V4AlGeC2 in P-6m2 by r²SCAN => net magnetic moment 0.00 μB/atom
InCrTeO6 in P321 by r²SCAN (remark: the magnetic order is undecided) => net magnetic moment 0.11 μB/atom